Calculated properties

1. SrPd4Te2 (P42/mnm): r2SCAN meta-GGA calculated density 8.89 g/cm3, decomposition energy ΔE_d (compound minus competing phases) 47 meV/atom, cohesive energy 3.95 eV per atom, density of states at the Fermi level 0.49 per eV per atom
2. La-Rh-Ir compound La₃RhIr (C2/m): r2SCAN meta-GGA calculated density 7.88 g/cm3, decomposition energy ΔE_d (compound minus competing phases) 21 meV/atom, cohesive energy 5.59 eV per atom, density of states at the Fermi level 0.62 per eV per atom
3. HgInSbTe (R3m): r2SCAN+rVV10 calculated density 6.74 g/cm3, decomposition energy ΔE_d (compound minus competing phases) 26 meV/atom, cohesive energy 2.37 eV per atom
4. calcium zinc oxide CaZn₄O₅ (P3m1): r2SCAN+rVV10 calculated density 4.98 g/cm3, decomposition energy ΔE_d (compound minus competing phases) 105 meV/atom, cohesive energy 4.18 eV per atom